formula	space group	system	method	remark	result
single gas-phase pair of neutral Li and Al atoms	-	lowest-energy spin-unrestricted solution found	scalar-relativistic r2SCAN	-	N_α − N_β at R = 2 Å 2; N_α − N_β at R = 2.2 Å 2
bare TiN(100)	-	bis(cyclopentadienyl)ruthenium adsorbed on a full inhibitor layer of butylphosphonic acid (bound by BuPO3H2 → PC4H10O3* + ½ H2; 5.6 per nm²), 1.78 nm² cell, gas at 10 Pa	transition-state theory on optB88-vdW//r2SCAN+rVV10	not checked against measurements; its electronic state is in doubt; with estimated vibrations	log10(equilibrium coverage) of the molecularly adsorbed species at 250 °C, as a fraction of sites and with reactions neglected -7.7
fourth intermediate in the aqueous cleavage of the Ge-N bond of Ge(OH)3-NH2 (a cluster model of the oxidised surface of a nitride of Ge) by H2O2 (keeping its O-O bond)	-	3 further explicit waters, etchant at 1 mol/L, associative path; at this point: adduct	ωB97M-V/SMD//B3LYP-D4	-	Wiberg bond index of the Ge–N bond to the leaving group 0.46; IAO charge on the central Ge atom 1.70 e; IAO charge on the leaving N -0.75 e
In-Ga-Zn oxide (amorphous, 2:1:3 metal atomic ratio)	-	Zn atom (neighbours O at 1.91, 1.97 and 2.08 Å; H at 1.61 Å; nearest metal Zn at 3.03 Å; 1.61 Å from the defect) at an O vacancy holding one H (charge -1; as H on metal; the missing O was bonded to 2 In and 1 Zn; nearest metals Zn at 1.8 Å, In at 2.1 Å, In at 2.3 Å, In at 3.3 Å and In at 3.4 Å)	HSE06 on r2SCAN geometries	such values missed their lab check; a learned potential made the glass; metals trap two of the electrons, and in HSE06 such forms are almost never as stable as charge +1; includes a lasting rearrangement of the glass; the sign means little, as η is near 1	zinc-67 quadrupolar coupling C_Q 26.3 MHz; EFG tensor asymmetry 0.90
gaseous MoOF3	-	name: trifluorooxomolybdenum	ωB97M-V//ωB97X-D3(BJ)	not checked against measurements	VIE 9.92 eV; IP_ad 9.24 eV; VEA 1.50 eV; electron affinity E(optimized neutral) − E(optimized anion) 2.38 eV; vertical photodetachment energy of the anion 3.18 eV
MoO(OH)Cl₂(ad) → MoO₂Cl₂(ad) + H(ad) on β-Mo₂N(001) (Mo/N-terminated)	-	-	optB88-vdW//rev-vdW-DF2	the same calculation in rev-vdW-DF2 missed its lab check	energy barrier for the surface reaction from the adsorbed initial state 1.07 eV
c-Si	-	C–Pt defect pair (Cᵢ–Pt_Si), charge -1, spin 1/2, about Cs symmetry, nucleus: Si with 4 Si at 2.34 to 2.36 Å, 5.27 Å from the atom with the most spin, mean of 2 alike	hybrid DFT (HSE06)	-	integrated spin magnetization in the atom's Voronoi volume 0.013 electrons; s-projected spin magnetization within the atom's PAW sphere 0.002 electrons; p contribution to the site's PAW-sphere spin magnetisation 0.004 electrons
boron- and yttrium-codoped wurtzite AlN, with 8.33% and 8.33% of cation sites occupied, respectively	-	stress-free, Al₄₀B₄Y₄N₄₈ SQS supercell, one configuration, monodomain	r2SCAN+rVV10	this method missed its lab check	piezoelectric coefficient d33 7.4 pm/V; piezoelectric coefficient d31 -2.9 pm/V; piezoelectric coefficient d15 -3.3 pm/V; film piezoelectric modulus d33,f under substrate clamping, along c 5.24 pm/V
gaseous GaCl2Br	-	name: bromodichlorogallium	CCSD(T)//ωB97X-D3(BJ)	not checked against measurements	IP_ad 10.93 eV; VEA 0.55 eV; electron affinity E(optimized neutral) − E(optimized anion) 1.91 eV; vertical photodetachment energy of the anion 3.19 eV
zincblende Si₀.₅Ge₀.₅	-	missing Ge atom, an ordered alloy, charge -3, spin 1/2, about C2v symmetry, nucleus: Ge with 4 Si at 2.40 to 2.47 Å, 2.47 Å from the atom with the most spin, mean of 4 alike	hybrid DFT (HSE06)	a lower, rearranged state exists; the state is in doubt	integrated spin magnetization in the atom's Voronoi volume 0.013 electrons; p contribution to the site's PAW-sphere spin magnetisation 0.002 electrons; d-projected spin magnetization within the atom's PAW sphere 0.002 electrons
wurtzite-structure GaN with 4.17% of its cation sites occupied by Yb	-	stress-free, Ga₄₆Yb₂N₄₈ SQS supercell, one configuration, monodomain	DFT (LDA)	the same calculation in r2SCAN+rVV10 missed its lab check	piezoelectric coefficient d33 3.4 pm/V; piezoelectric coefficient d31 -1.7 pm/V; piezoelectric coefficient d15 -3.6 pm/V; film piezoelectric modulus d33,f under substrate clamping, along c 2.41 pm/V
initially bare Al(110), after adsorbing 1.1 N per nm²	-	0.90 nm² cell	r2SCAN+rVV10	from a provisional projection	average back-bond ICOHP to Al before surface modification (bonds that stay intact, surface Al that receives 1 added N) -1.96 eV; mean ICOHP of the intact Al–Al back bonds after modification, for surface Al bonded to 1 added N -1.63 eV
amorphous InGaZnO4 of low density (5.53 g/cm³)	-	O atom (bonded to 1 In, 1 Ga and 2 Zn; 2.68 Å from the defect) at interstitial H (charge -1; as a hydroxyl; nearest metals In at 2.5 Å, Ga at 2.6 Å, In at 2.8 Å, In at 2.8 Å and Zn at 2.9 Å)	DFT (r2SCAN)	not checked against measurements; a learned potential made the glass; it may ionize in a larger cell; metals trap two of the electrons, and in HSE06 such forms are almost never as stable as charge +1; without the cell's charged background, about 0.2 eV higher per unit of positive charge; with the core hole its sign may differ	initial-state contribution to the O 1s binding energy shift from the average over O atoms in the defect-free film -0.18 eV; O 1s binding energy shift in the initial-state approximation, relative to the same atom without the defect -0.27 eV
the aqueous cleavage of the Si-O bond of Si(OSiH3)2Cl-OSiH3 (a cluster model of SiO2) by OH⁻	-	3 further explicit waters, etchant at 1 mol/L, associative path	LC-ωPBE-D3(BJ)/SMD//B3LYP-D4	this method missed its lab check; the change with temperature is unreliable	base-10 logarithm of the per-bond Eyring rate in s⁻¹ at 80 °C and an etchant concentration of 1 mol L⁻¹ 1.4
non-crystalline HfO₂ carrying 6.7 OH per nm² of surface	-	N atom (bonded to 2 C and Si, and to Hf of the surface) of intact adsorbed trimethyl(pyrrolidino)silane, surface coverage 0.84 nm⁻²	PBEsol ΔSCF on r2SCAN+rVV10 geometries	its lab check passed, but had no case like this; one small patch, and a learned potential made the glass	N 1s core ionization energy (relative to the vacuum level of the surface with no adsorbate, calibrated using one experimental peak) 403.32 eV
gaseous NiCl(NH2)	-	name: amidochloronickel	ωB97M-V//ωB97X-D3(BJ)	-	spin multiplicity of the lowest electronic state 3
vapor-phase ligand metathesis of CrO₂Cl₂ with Al(CH₃)₃ giving CrO₂(CH₃)Cl and Al(CH₃)₂Cl	-	-	ωB97X-D3(BJ)	a species has a lower, rearranged form	d(Cr–C) of the new bond in the first product 1.97 Å; Mayer bond order of the new Cr-C bond in the first product 1.06; Cr Hirshfeld charge (first product) 0.70 e
amorphous Al2O3 with 7.2 OH per nm²	-	reaction C2H3O2* + H* → AcOH at a full inhibitor layer of acetic acid (bound by AcOH + OH* → C2H3O2* + H2O; 5.4 per nm²), 1.11 nm² cell	r2SCAN+rVV10	this method missed its lab check on layers' densities and losses; one patch of a glass that a learned potential made; the slab has a lower form	ΔE_rxn to the adsorbed products 1.31 eV
CH₃NCCH₂(a) → CH₃N(a) + CH₂C(a) on the (110) face of CsCl-prototype RuSi terminated by both Ru and Si	-	-	RPBE//rev-vdW-DF2	-	energy barrier for the surface reaction from the adsorbed initial state 0.99 eV; transition-state energy referenced to the vapor-phase reactant 0.48 eV
HfP₂	Pnma, #62	-	rev-vdW-DF2	not checked against measurements	formation energy (from solid Hf and black phosphorus) -0.98 eV per atom
(O₂)_i in a-InGaO (In:Ga = 1:1)	-	-	HISS	a learned potential made the glass; not checked against measurements, and a related check on crystals missed	SD of ε(0/-2) over sites next to voids 0.31 eV; SD of ε(0/-1) over sites next to voids 0.32 eV; SD of ε(-1/-2) over sites next to voids 0.49 eV
In-Ga-Zn oxide (amorphous, 2:2:1 metal atomic ratio)	-	In atom (bonded to 4 O; 2.84 Å from the defect) at interstitial H (charge +1; as a hydroxyl; nearest metals Ga at 2.5 Å, Zn at 2.6 Å, In at 2.8 Å, In at 2.8 Å and In at 3.0 Å)	LAK on r2SCAN geometries	such values missed their lab check, which had only other elements; a learned potential made the glass	QCC C_Q for In-115 218 MHz
β-Ga2O3	C2/m	N on O's site, in its lowest form at each charge	hybrid DFT (HSE06)	not checked against measurements	relaxation volume in charge state 0 2.2 Å³
oxygen vacancy with incorporated hydrogen near the interface between amorphous Al₂O₃ and the amorphous InGa₃Zn₂O₈ beneath it	-	0.3 Å from interface 1 on the amorphous InGa₃Zn₂O₈ side	TASK	one site in one model; one charge is only metastable; the passivant doesn't stay bonded at the defect; includes a wider rearrangement of the stack; its depth differs with its charge; the same calculation in HSE06 missed its lab check	+3/+2 trap level above the valence band edge of amorphous InGa₃Zn₂O₈ 3.87 eV
non-crystalline SiO₂ with 4.1 surface OH groups per square nanometer	-	reaction O-H* + HfCp2Me2 → O-Hf(C5H5)2Me* + CH4 (HfCp2Me2 = bis(cyclopentadienyl)dimethylhafnium) at a full inhibitor layer of trimethoxy(propyl)silane (bound by Si(nPr)(OMe)3 + H* → SiC5H13O2* + CH4O; 2.8 per nm²), less one molecule per cell,, 10 Pa gas pressure, 1.45 nm² cell	transition-state theory on r2SCAN+rVV10	not checked against measurements; one patch of a glass that a learned potential made; the slab has a lower form; with estimated vibrations	log10 of the net rate per site in s⁻¹ at 150 °C, ignoring competing reactions -4.5; log10 of the net rate per site in s⁻¹ at 250 °C, ignoring competing reactions -4.2; log10 of the net rate per site in s⁻¹ at 350 °C, ignoring competing reactions -4.0
initially clean Ag(111) after adsorption of 10.4 Cl atoms per nm²	-	0.86 nm² slab cell	r2SCAN+rVV10	a rebuilt layer, which a real surface needn't reach; from a provisional projection	average back-bond ICOHP to Ag before surface modification (bonds that stay intact, surface Ag that receives 2 added Cl) -0.62 eV; mean ICOHP of the intact Ag–Ag back bonds after modification, for surface Ag bonded to 2 added Cl -0.57 eV
hcp Zr twin boundary with twin plane (314̄2)	-	-	r2SCAN + Landauer transport	this method missed its lab check; may depend on the cell's size	area-specific resistance 3.02 fΩ m²; mean electron reflection probability 59.8 %; Landauer G/A 0.1979 ×10¹⁵ S/m²
OH-terminated a-MoO₃ (4.1 OH/nm²) as a model for molybdenum native oxide	-	dichlorobis(cyclopentadienyl)hafnium adsorbed, 10 Pa gas pressure, 1.46 nm² cell	transition-state theory on rev-vdW-DF2//r2SCAN+rVV10	not checked against measurements; one patch of a glass that a learned potential made	log10(equilibrium coverage) of the molecularly adsorbed species at 250 °C, as a fraction of sites and with reactions neglected -6.9
fcc Ir Σ5 (210)[001] symmetric tilt grain boundary with P segregant	-	substitutional solute on the Ir site, 3.03 atoms nm⁻²	PBEsol + spin-orbit coupling + Landauer transport	the same calculation in r2SCAN missed its lab check on pure metals' clean boundaries; may not be converged	excess specific resistance relative to the clean boundary 0.221 fΩ m²; area-specific resistance 0.718 fΩ m²; mean electron reflection probability 58.4 %; Landauer G/A 0.8140 ×10¹⁵ S/m²
the reaction N2* → 2 N* on Rh(111) precovered with 6.0 N per nm²	-	1.01 nm² cell	harmonic transition-state theory on RPBE//rev-vdW-DF2	the layer has a lower arrangement that the search missed	log10 k_fwd (s⁻¹) at 200 °C -23.3; log10 k_fwd (s⁻¹) at 300 °C -17.2; log10 k_fwd (s⁻¹) at 400 °C -12.9; base-10 logarithm of the reaction probability per incident gas molecule at 300 °C, if not blocked by the layer -32.3
monoclinic (P21/c) Hf₀.₅Zr₀.₅O₂ where Y and Ce occupy 6.25% and 3.12% of the cation sites and compensating vacancies occupy 1.56% of the O sites	-	cell and ions relaxed to zero stress, single Zr₁₅Hf₁₄Y₂CeO₆₃ SQS cell	DFT (LDA)	-	shortest pseudocubic lattice parameter 5.116 Å; intermediate edge length of the pseudocubic cell 5.176 Å; length of the longest pseudocubic cell edge 5.263 Å
B4 ZnO	-	vacancy–Cu defect pair (V_Zn–Cu_Zn), charge +1, spin 2, about C1 symmetry, nucleus: Zn with 4 O at 1.94 to 2.01 Å, 4.55 Å from the atom with the most spin	hybrid DFT (HSE06)	the ground state is unsure; sensitive to the k-mesh	⁶⁷Zn quadrupolar coupling constant C_Q 17.2 MHz; asymmetry parameter of the electric-field-gradient (EFG) tensor 0.33; integrated spin magnetization in the atom's Voronoi volume 0.006 electrons; s-projected spin magnetization within the atom's PAW sphere -0.005 electrons; p contribution to the site's PAW-sphere spin magnetisation -0.006 electrons; d-projected spin magnetization within the atom's PAW sphere 0.017 electrons